First-principles data

We ran DFT-r2SCAN on an O atom (bonded to 1 In and 2 Ga; 1.54 Å from the defect) at interstitial H (charge +1; as a hydroxyl; nearest metals Zn at 2.5 Å, In at 2.5 Å, Ga at 2.5 Å, Zn at 2.6 Å and In at 2.7 Å) in a-In–Ga–Zn–O with cation ratio In:Ga:Zn = 1:3:2 (remark: not checked against measurements; a learned potential made the glass; without the cell's charged background, about 0.2 eV higher per unit of positive charge; with the core hole its sign may differ) and found that its initial-state ΔBE(O 1s) vs. the O mean in the defect-free film is 0.20 eV and its defect-induced initial-state shift in the O 1s binding energy of the same atom is 0.30 eV.
When CaNiIn2 (Cmcm) (r2SCAN structure, axes a < c < b) is calculated with r2SCAN with spin–orbit coupling, the ballistic conductance per unit area across the (111) plane is 0.517 ×10¹⁵ S/m².
We ran DFT-r2SCAN on an O atom (bonded to 2 In, 1 Ga and 1 Zn; 2.51 Å from the defect) at interstitial H (charge +1; as a hydroxyl; nearest metals Zn at 2.3 Å, Zn at 2.4 Å, In at 2.6 Å, Zn at 2.7 Å and Ga at 2.9 Å) in low-density a-InGaZnO4 (ρ = 4.75 g/cm³) (remark: such values missed their lab check; a learned potential made the glass) and found that its ¹⁷O QCC (C_Q) is -2.87 MHz and its quadrupolar asymmetry parameter η_Q is 0.24.
We ran r2SCAN on r2SCAN+rVV10 geometries on a surface Si atom (bonded to 3 Si, and to C of the adsorbate; 0.4 Å below the adsorbate-free surface's top heavy atom) beside intact adsorbed HCHO on bare Si(100) p(2×2) surface with tilted dimers (at a coverage of 0.85/nm²) and found that its Bader charge on Si in the ground state is 0.56 e and its Si Bader charge (core-hole state, incl. hole charge) is -0.84 e.
We ran harmonic transition-state theory on rev-vdW-DF2 on the loss of one Cl atom from adsorbed RhCl3 to the Rh(111) surface, leaving RhCl2* and Cl* (remark: this method missed its lab check on barriers; it probably has a faster way to split; the saddle is mainly another motion than the bond's breaking) and found that its 200 °C forward rate constant, log10(k/s⁻¹) is 7.6, its 300 °C forward rate constant, log10(k/s⁻¹) is 8.3, its 400 °C forward rate constant, log10(k/s⁻¹) is 8.8, its log10 of the reverse rate constant in s⁻¹ at 300 °C, per site at unit coverages is 6.2 and its log10 of the reactive sticking coefficient at 300 °C is 0.0.
When the reaction AsH3(g) → AsH2* + H* (dissociative adsorption; AsH2 goes to the Si atom and H to the Ge atom) at the two atoms of one dimer (bare Si and bare Ge) on otherwise H-covered Si(001)-2×1 (2.36 nm² cell) is calculated with r2SCAN+rVV10, the ZPE(TS) − ZPE(adsorbed state) is -0.09 eV, the zero-point energy correction to the transition-state energy relative to the separated reactants is -0.01 eV, the zero-point correction to E_ads before reaction is 0.08 eV and the change in the product's energy relative to the separated reactants on including ZPE is 0.06 eV.
When wurtzite AlN co-doped with Ca (8.33% of cation sites) and Ge (8.33% of cation sites) (no applied stress, one quasirandom Al40Ca4Ge4N48 supercell, lowest-energy route found for polarity inversion of 48 f.u., path unconstrained) is calculated with HSE06 on r2SCAN+rVV10 geometries, the calculated band-gap energy (at the transition state) is 3.72 eV.
We ran r2SCAN on r2SCAN+rVV10 geometries on intact adsorbed (benzene)(1,3-cyclohexadiene)ruthenium on bare RuAl(110) (coverage 1.00 per nm²) (remark: partly dissociated, with a bond stretched by over 18%; at best metastable, as a reacted form is lower) and found that its work function Φ of the adsorbate/substrate system is 3.30 eV.
When the reaction O-H* + MoCl5 → O-MoCl4* + HCl at a full inhibitor layer of 1,3-diisopropylimidazol-2-ylidene (bound by IiPr → IiPr*; 0.9 per nm²) on amorphous Al2O3 with 7.2 OH/nm² (supercell area 1.11 nm², p_gas = 10 Pa) is calculated with transition-state theory on HSE06-D3(BJ)//r2SCAN+rVV10 (remark: not checked against measurements; one patch of a glass that a learned potential made; the slab has a lower form; with estimated vibrations), the log10 of the net turnover frequency in s⁻¹ at 250 °C, neglecting competing reactions is 4.1, the log10 of the net turnover frequency in s⁻¹ at 400 °C, neglecting competing reactions is 4.1 and the log10 of the net turnover frequency in s⁻¹ at 550 °C, neglecting competing reactions is 4.0.
We ran r2SCAN+rVV10 on the reaction O-H* + GaEt3 → O-GaEt2* + C2H6 (first ligand exchange) on hydroxylated β-Ga2O3(010) with 5.8 terminal and 5.8 bridging OH/nm² (slab model with a 1.37 nm² lateral cell) and found that its QTAIM (Bader) charge of the reacting H atom at the transition state is 0.45 e, its QTAIM (Bader) charge of the reacting Ga atom at the transition state is 1.42 e and its QTAIM (Bader) charge of the reacting C atom at the transition state is -0.43 e.
When a (111)-oriented SrTiO3/LaScO3 perovskite superlattice (alternating 2 and 2 cation layers, stress-free, space group P1, pseudocubic axes with a ≤ b ≤ c) is calculated with DFT-PBEsol (remark: the same calculation in PBEsol on the r2SCAN+rVV10 structure missed its lab check), the electronic dielectric constant along a is 5.40, the high-frequency dielectric constant along b is 5.44 and the electronic (ion-clamped) permittivity along c is 5.45.
We ran binary-encounter-Bethe (BEB) theory on Hartree-Fock orbitals with an ωB97M-V threshold on gaseous ReH (name: rhenium monohydride) (remark: not checked against measurements; Hartree-Fock's electronic state may differ from DFT's) and found that its total electron ionization cross section at 8 eV is 0.0900 Å², its total electron ionization cross section at 10 eV is 0.553 Å², its total electron ionization cross section at 12 eV is 1.10 Å², its total electron ionization cross section at 15 eV is 2.19 Å², its total electron ionization cross section at 20 eV is 3.74 Å² and its total electron ionization cross section at 30 eV is 5.37 Å².
We ran LC-ωPBE-D3(BJ)/SMD//B3LYP-D4 on Ge–Si hydrolysis (cluster: Ge(GeH3)2(OH)-SiH3, model for: SiGe, reagent and solvent: water) (direct mechanism in pure water, no adduct, 3 extra explicit H2O) (remark: this method missed its lab check; the change with temperature is unreliable; ωB97M-V's barriers for Ge and SiGe are far above those from measured etch rates) and found that its per-bond log10 TST rate (rate in s⁻¹) in water alone at T = 80 °C is -14.7 and its per-bond log10 TST rate (rate in s⁻¹) in water alone at T = 160 °C is -11.1.
We ran a collision-limit estimate on CCSD(T)//PBE0-D3(BJ) with Lindemann falloff on the gas-phase reaction AlBr2I → AlBrI + Br (remark: not checked against measurements) and found that its log₁₀ k_ub (s⁻¹), upper bound at T = 300 °C and p(N2) = 100 Pa is -23.0.
When the gas-phase dissociation SnHMe3 → SnHMe2 + CH3 is calculated with r2SCAN-D4//ωB97X-D3(BJ) (remark: not checked against measurements), the energy required to break the bond at T = 0 K is 2.68 eV.
We ran scalar-relativistic LDA on an isolated pair of neutral B and Mn atoms (lowest electronic state found, relative to the separate atoms) (remark: not checked against measurements) and found that its interaction energy at a separation of 0.35 Å is 744.4 eV, its interaction energy at a separation of 0.4 Å is 531.0 eV, its interaction energy at a separation of 0.45 Å is 390.0 eV, its interaction energy at a separation of 0.5 Å is 290.2 eV, its interaction energy at a separation of 0.6 Å is 159.8 eV and its interaction energy at a separation of 0.7 Å is 87.19 eV.
When an In atom (bonded to 6 O; 3.77 Å from the defect) at an O vacancy (charge 0; the missing O was bonded to 3 In and 1 Ga; nearest metals Ga at 1.5 Å, In at 1.8 Å, In at 2.3 Å, In at 2.8 Å and In at 3.8 Å) in a-In–Ga–Zn–O with cation ratio In:Ga:Zn = 4:1:1 is calculated with DFT-r2SCAN (remark: not checked against measurements; a learned potential made the glass; with the core hole its sign may differ), the initial-state ΔBE(In 1s) vs. the In mean in the defect-free film is -0.29 eV and the defect-induced initial-state shift in the In 1s binding energy of the same atom is 0.14 eV.
When gaseous Si(OMe)3(SH) is calculated with PBE0-D3(BJ), the central-atom-to-ligand Si-O distance is 1.629 Å, the central-atom-to-ligand Si-S distance is 2.126 Å, the q(Si) of the central atom, IAO is 1.60 e and the QTAIM charge on the central Si is 3.16 e.
When Fe incorporated on the Si sublattice in β-silicon nitride (defect conc. 1E20/cm3, q = -2, 4 unpaired e⁻, excl. free-carrier scattering) is calculated with PBEsol (partly with r2SCAN force constants) + T-matrix and Boltzmann transport (remark: the same calculation in r2SCAN missed its lab check on dopants that give free carriers; the defect's scattering is probably a little low; leaves out scattering by the defect's spin or reorientation; this method makes the pure crystal's conductivity far too high; sensitive to a small gap between the defect's levels), the mean phonon-defect scattering rate at 2 THz (force-constant perturbation only) is 1.7 ns⁻¹, the mean phonon-defect scattering rate at 3 THz (force-constant perturbation only) is 21 ns⁻¹, the mean phonon-defect scattering rate at 4 THz (force-constant perturbation only) is 140 ns⁻¹, the mean phonon-defect scattering rate at 6 THz (force-constant perturbation only) is 220 ns⁻¹, the mean phonon-defect scattering rate at 8 THz (force-constant perturbation only) is 180 ns⁻¹ and the mean phonon-defect scattering rate at 12 THz (force-constant perturbation only) is 130 ns⁻¹.
When zinc blende AlN co-doped with 12.5% Mg and 4.17% Mo on the cation sites (fully relaxed, single Al40Mg6Mo2N48 SQS) is calculated with r2SCAN+rVV10 (remark: not checked against measurements), the relative energy with respect to the wurtzite phase is 53.5 meV per formula unit.
When In-substituted wurtzite GaN (4.17% cation-site substitution) (no applied stress, one quasirandom Ga46In2N48 supercell, lowest-energy route found for polarity inversion of 48 f.u., path unconstrained) is calculated with HSE06 on r2SCAN+rVV10 geometries, the calculated band-gap energy (at the transition state) is 2.94 eV.
When an added copper atom in amorphous SiO2 of normal density made by bond switching (defect charge 0, ensemble average over cells) is calculated with DFT-r2SCAN (remark: the glass is a bond-switching model), the q_Bader(Cu) at the starting point of migration is 0.11 e, the net magnetic moment (spin) before the hop is 1 μB, the d_min(Cu–X), X = any atom, migration initial state is 2.22 Å and the lattice strain energy of the amorphous network before the migration jump is 0.06 eV.
We ran DFT (LDA) on wz-AlN containing compensating V_cation (4.17% of cation sites) and V_N (4.17% of N sites) (supercell of Al46N46, σ_ij = 0 for all components) and found that its static dielectric constant perpendicular to c at fixed strain is 7.96 and its κ_33 (static, fixed strain) is 10.26.
When CF2O/W(110) is calculated with optB88-vdW//rev-vdW-DF2 (remark: the same calculation in rev-vdW-DF2 missed its lab check; some starts fell apart, so it may be short-lived), the adsorption energy, with more negative values meaning stronger binding is -1.35 eV and the formation energy (gas-phase reference states: H2O, CH4, HF, H2) is 1.33 eV.
When [RuF4(OH)2]²⁻ dissolved in water (oct., spin mult. 3) is calculated with ωB97M-V/SMD//B3LYP-D4 with no outer waters, the IAO net charge q(Ru) is 1.81 e, the mean IAO charge of the coordinated fluorine atoms is -0.69 e, the IAO group charge averaged over the hydroxide ligands is -0.53 e, the max q_IAO(H) is 0.378 e and the atomic spin population of ruthenium is 1.66.
When Cu incorporated on the Mg sublattice in B1 magnesium oxide (lowest-energy structure taken separately for each charge) is calculated with DFT-HSE06 (remark: not checked against measurements), the (0/1−) defect level above the top of the valence band is 3.80 eV, the ∂(ε(0/-1) − E_VBM)/∂P is 27 meV/GPa and the d[E_C − ε(0/-1)]/dP is 37 meV/GPa.
When SiGe (space group F-43m) doped with In to 1.5×10²¹ cm⁻³ (6.25% substitution of Si) (ordered alloy supercell, periodic charge-neutral doping, pristine r2SCAN lattice constants, SOC not included) is calculated with DFT-r2SCAN (remark: not checked against measurements), the depth of the Fermi level below the VBM is 0.401 eV and the depth of E_F below the CB edge is 1.013 eV.
When the gas-phase reaction SiMe3(OtBu) → SiMe2(OtBu) + Me is calculated with a collision-limit estimate on CCSD(T)//PBE0-D3(BJ) (remark: not checked against measurements), the log10 of the upper limit to the high-pressure-limit rate constant (s⁻¹) at 200 °C is -23.8, the log10 of the upper limit to the high-pressure-limit rate constant (s⁻¹) at 300 °C is -16.4 and the log10 of the upper limit to the high-pressure-limit rate constant (s⁻¹) at 400 °C is -11.2.
We ran rev-vdW-DF2 on surface-bound Si(CH3)3(OC(CH3)(CHC(CH3)(O))) on Ru(0001) (remark: this method missed its lab check) and found that its adsorption energy, with more negative values meaning stronger binding is -2.55 eV and its formation energy (gas-phase reference states: CH4, H2O, SiH4, H2) is 3.16 eV.
We ran r2SCAN-D4//PBE0-D3(BJ) on the gas-phase reaction Ti(vinyl)(OMe)3 → TiH(OMe)3 + C2H2 (remark: not checked against measurements) and found that its enthalpy change of the reaction at 298 K is 192.0 kJ mol⁻¹.
We ran harmonic transition-state theory on RPBE//rev-vdW-DF2 on dissociation of adsorbed SiF2I into SiF2* and I* on Si-terminated Mo3Si(110) and found that its 200 °C forward rate constant, log10(k/s⁻¹) is 9.9, its 300 °C forward rate constant, log10(k/s⁻¹) is 10.4, its 400 °C forward rate constant, log10(k/s⁻¹) is 10.8 and its log10 of the reverse rate constant in s⁻¹ at 300 °C, per site at unit coverages is 11.5.
When dissociative electron capture by gaseous TiH2Cl to give TiHCl⁻ and atomic hydrogen is calculated with CCSD(T)//ωB97X-D3(BJ) (remark: not checked against measurements; a ground state's spin is unsure), the reaction threshold energy from thermochemistry at 0 K is 1.76 eV.